Calculated properties

BaSrCuSi2O7 in #4 by DFT (PBEsol) => ΔE_f -2.62 eV/atom
Pd5CuGa6 in Cmmm by DFT (PBEsol) => ΔE_f -0.51 eV/atom
CaYCu2Ga4 in #38 by r2SCAN+SOC (remark: doubtful: it includes the strain energy of another functional's geometry) => ΔE_f -0.50 eV/atom
Mg4TiIn in #38 by vdW-DF (remark: doubtful: it includes the strain energy of another functional's geometry) => ΔE_f 0.08 eV/atom
KLi2Sb in #59 by DFT (r2SCAN) => ΔE_f -0.70 eV/atom
As4Sb4TeSe5 in #10 by r2SCAN+rVV10 => ΔE_f -0.11 eV/atom
ZrCuGeAs in #129 by DFT (PBEsol) => ΔE_f -0.67 eV/atom
Ga2Al2BAs5 in #160 by DFT (PBEsol) => ΔE_f -0.17 eV/atom